Simulation summary

Q: What does DFT-LDA give for ordered Cd0.25Zn0.75S0.75Te0.25 (R3m)?
A: The calculated E_g^dir is 0.846 eV.

Task: estimate the DFT (PBEsol) result for MgPdNiIn (F-43m).
Answer: density of states N(E) averaged over approximately E_F ± 0.2 eV 0.491 states/eV per atom, average Fermi velocity 7.167 10⁵ m/s, modulus of rigidity (Hill average) 33.47 GPa, Young's modulus E in the Hill approximation 92.08 GPa, elastic stiffness constant C11 135.1 GPa and elastic stiffness constant C12 117.6 GPa

Q: What does PET-OMat-S (machine-learned potential) give for AgTaNbSb3 (I212121)?
A: The minimum optical phonon frequency ω_min at the Γ point (imaginary modes negative) is 61.82 cm^-1.

Task: estimate the PBEsol+DMFT result for Fe6CoNi3 (P4mm).
Answer: long-time d-shell moment in the paramagnet (maximum over sites) 2.007 Bohr magnetons and largest unscreened (instantaneous) d-shell local moment 2.462 Bohr magnetons

Q: What does optB88-vdW give for V3Zn (Pm-3m) (without spin polarization) (remark: doubtful: it includes the strain energy of another functional's geometry)?
A: The energy difference E − E_FM (reference initialized as FM) is 0.74 meV per V atom.

Q: What does DFT (PBEsol) give for Cu4In3Sn3Sb2 (R3m)?
A: The density of states N(E) averaged over approximately E_F ± 0.4 eV is 0.389 states/eV per atom.

Task: estimate the r2SCAN meta-GGA result for Ga2TaPO8 (Cmmm) (pressurized to 6 GPa).
Answer: harmonic mean of the directional hole effective masses 1.889 m0

Task: estimate the MS0 result for Ti4CrCN4 (I4mm).
Answer: calculated bandgap energy 0.0 eV